Simulation summary

We ran r²SCAN on intermetallic ZrMo₂ (space group P6₃/mmc) and found that its mean Bader charge (Zr) is 1.43 e and its mean Bader charge (Mo) is -0.71 e.
We ran r²SCAN on titanium iron phosphide (Ti₃Fe₄P₄) (space group Immm) and found that its mean Bader charge (Ti) is 1.46 e, its mean Bader charge (Fe) is 0.07 e and its mean Bader charge (P) is -1.16 e.
We ran r²SCAN on Sc2Hf2N3 (space group C2/m) and found that its mean Bader charge (Sc) is 1.66 e, its mean Bader charge (Hf) is 1.32 e and its mean Bader charge (N) is -1.99 e.
We ran r²SCAN on barium platinum phosphide (BaPt₂P₃) (space group P2₁/c) and found that its mean Bader charge (Ba) is 1.45 e, its mean Bader charge (Pt) is -0.46 e and its mean Bader charge (P) is -0.18 e.
When thallium lead plutonium sulfide (Tl₃PbPu₂S₆) (space group C2/m) is calculated with r2SCAN+rVV10, the mean Bader charge (Tl) is 0.60 e, the mean Bader charge (Pb) is 1.05 e, the mean Bader charge (Pu) is 1.89 e and the mean Bader charge (S) is -1.11 e.
When LiBaB₃S₆ (space group Cc) is calculated with r²SCAN, the mean Bader charge (Li) is 0.90 e, the mean Bader charge (Ba) is 1.55 e, the mean Bader charge (B) is 1.78 e and the mean Bader charge (S) is -1.30 e.
When Cs₃(BH₄)(B₁₂H₁₂) (space group P23) is calculated with r²SCAN, the mean Bader charge (Cs) is 0.90 e, the mean Bader charge (B) is 0.61 e and the mean Bader charge (H) is -0.67 e.
When lead vanadium fluoride (PbVF₆) (space group P1̄) is calculated with r2SCAN+U, the mean Bader charge (Pb) is 1.70 e, the mean Bader charge (V) is 2.45 e and the mean Bader charge (F) is -0.69 e.